First-principles data

Q: What does GW (G0W0 from PBE) give for Al2PAs (space group P-4m2) (on the lattice of Ga2PAs)?
A: The calculated direct band gap is 2.097 eV.

Task: estimate the PBEsol result for 4H-zinc sulfide (space group #186) (-0.75% (0001) biaxial strain).
Answer: frequency of the lowest Γ-point optical mode (negative values denote imaginary frequencies) 47.31 cm⁻¹